DFT results

* BaBe₂N₂ in I4/mcm, (101) surface plane, film thickness 7.0 Å: DFT (PBEsol) ionization energy 3.38 eV
* KNaMoO2F4 in P4/nmm, (100) surface, 6.0 Å film: BLYP ionization energy 6.76 eV
* SrCa3Ge2 in Pmc21, (110) surface, 8.5 Å film: DFT (PBEsol) ionization energy 2.50 eV
* TlSe-type InGaSe₂ in I4/mcm, (100) surface plane, film thickness 4.1 Å: HSE06 hybrid DFT ionization energy 5.72 eV